First-principles data

rev-vdW-DF2 run on PbSi3Ge4 (R3m, no. 160), -0.75% biaxial strain in the (0001) plane finished: density of states within about 0.2 eV of the Fermi level = 0.147 states/eV per atom, energy relative to the unstrained cell = 1.246 meV/atom, mean in-plane stress, positive in tension = -0.960 GPa
r²SCAN+SOC run on ZnNb4C2S (P-6m2, no. 187) finished: density of states within about 0.2 eV of the Fermi level = 0.471 states/eV per atom